{"formula": "H8N2IBr", "sg": "P4mm, tetragonal", "xc": "r²SCAN", "remark": "doubtful: it includes the strain energy of another functional's geometry", "E_mix (ref. H4NI and H4NBr, both P4/nmm) [meV atom⁻¹]": 3.035}